Simulation summary

## TiN(001)/a-ZrO2/TiN(001) stack with 5.2 extra O atoms per nm², Zr atom (bonded to 5 O at 2.05 to 2.18 Å and 1 N at 2.72 Å; 2.4 Å from the defect's centre; 2.7 Å into the amorphous ZrO2 from the electrode's outer plane) at an O vacancy (1.9 Å into the amorphous ZrO2 from the electrode's outer plane) in a stack
LAK ΔSCF on r2SCAN geometries results
remark: atoms' shifts narrowly missed their lab check; one small model of the interface; a lower structure may be missing; a final state screened by an electron from the metal, up to 1 eV under the poorly screened one; the shift's zero is unsure by a few tenths of an eV
Zr 3d binding energy minus its average over sites 3 to 5.5 Å from the metal in amorphous ZrO2 without the defect: -0.40 eV

## amorphous ZrO2 on amorphous Al2O3, Zr atom (bonded to 7 O at 2.08 to 2.23 Å; 2.2 Å from the defect's centre; 4.0 Å into the amorphous ZrO2 from the interface) at an O vacancy (charge +2; 4.1 Å into the amorphous ZrO2 from the interface) in a stack
HSE06 ΔSCF results
remark: atoms' shifts narrowly missed their lab check; one small model of the interface; includes a wider rearrangement of the stack
XPS binding-energy shift of Zr 3d from the same atom's defect-free value: 0.51 eV

## Al1 N1, complex of an Al vacancy and a Zr-on-Al substitution (V_Al–Zr_Al), charge -2, atom: Zr with 5 N at 1.93 to 2.48 Å, part of the defect
PBEsol ΔSCF on r2SCAN geometries results
remark: such values missed their lab check, which had only other elements
ΔE_B(Zr 3d) relative to Zr_Al (q = +1): -1.77 eV

## layer of (100)-oriented o-Hf0.5Zr0.5O2 with an amorphous SiO2 underlayer, Zr atom (bonded to 6 O at 2.04 to 2.26 Å; 2.3 Å from the defect's centre; 4.0 Å into the orthorhombic Hf0.5Zr0.5O2 from the interface) at an O vacancy (charge +2; 4.5 Å into the orthorhombic Hf0.5Zr0.5O2 from the interface) in a stack
HSE06 ΔSCF results
remark: atoms' shifts narrowly missed their lab check; one small model of the interface; the alloy is an ordered stand-in
ΔBE Zr 3d vs. the mean reference line in pristine orthorhombic Hf0.5Zr0.5O2: 0.44 eV